DFT results

crystal & symmetry & functional & saturation magnetization [T] \\
\hline
monoclinic Cr$_2$NaCl$_6$ & C2/m & r2SCAN+U & 0.39 \\
orthorhombic trinickel bis(orthophosphate) (Ni$_3$(PO$_4$)$_2$) & Cmce & r2SCAN+U & 0.19 \\